First-principles data

[r2SCAN on HSE06 geometries] periclase (MgO), Na(Mg)-V(Mg) pair, charge 0, spin 3/2, about Cs symmetry, nucleus: Mg with 6 O at 2.00 to 2.22 Å, 4.7 Å from the atom with the most spin (remark: the isotropic part lacks core polarization): ²⁵Mg isotropic hyperfine coupling constant = 1.47 MHz, anisotropic ²⁵Mg hyperfine coupling constant b (A∥ = a + 2b) = -0.22 MHz